First-principles data

DFT (PBEsol) gives ordered In0.6Ga0.4P in Cm, #8 a volume of 23.2 A^3/atom. DFT (PBEsol) gives a slab cut parallel to the (001) plane of Ru2Co3 (~13 Å thick ({110} of the parent cubic lattice), outermost Ru replaced by Cu) a work function Φ of 4.54 eV. HSE12 gives a Pt2Cu(001) slab in I4/mmm, #139 (11.2 Å thin film) a work function Φ of 5.91 eV. DFT (PBEsol) predicts that an YCu4As2(100) slab in P4_2/mnm, #136 (11.0 Å thin film) has a surface energy σ of 1.20 J/m^2.